First-principles data

WTiO4 (P21212), (010) face, film 9.9 angstroms in thickness by PBEsol => calculated band gap 0.26 eV
Ba4TeI4 (C2/m) by HISS+SOC => calculated band gap 0.00 eV
BiAs3Se6 (P21/m), (010) face, film 5.7 angstroms in thickness by LDA => calculated band gap 0.52 eV
PtAg5, thin film exposing the (10-10) face, ~13 Å thick ({11-20} of the parent hexagonal lattice) by GAM => calculated band gap 0.00 eV
HfNb3CN2 (Imm2) by HSE06 => calculated band gap 0.00 eV
Ba2La6Te3S5 (Imm2) by vdW-DF3-opt2 => calculated band gap 0.00 eV
Co3PdNi2 (P-6m2), (11-20) face, film 6.3 angstroms in thickness by HSE06 => calculated band gap 0.00 eV
VMo (P4/nmm), (110) face, film 10.8 angstroms in thickness by HSE06 => calculated band gap 0.00 eV
LaTaSi3 (P63/mmc), (11-20) face, film 9.3 angstroms in thickness by HSE06 => calculated band gap 0.00 eV
SrCuMnSe3 (P21/m) by HSE06 => calculated band gap 0.00 eV
Sc4SbTeS3 (Cm) by r²SCAN => calculated band gap 0.00 eV
Fe2Ge, thin film exposing the (10-10) face, thickness of about 11 Å, with substitution of the outermost Fe by Co by PBEsol+DMFT => calculated band gap 0.00 eV
MgC2 (P42/mnm), (110) face, film 5.5 angstroms in thickness by HSE06 => calculated band gap 4.48 eV
CuPtBiS3 (P212121), (001) face, film 18.7 angstroms in thickness by HISS => calculated band gap 1.89 eV
W2ReS4Se2 (Cm), isolated sheet, 1-layer-thick film by SG4 => calculated band gap 0.00 eV
Ba2Sc2O2Te3 (C2/m) by r²SCAN => calculated band gap 1.35 eV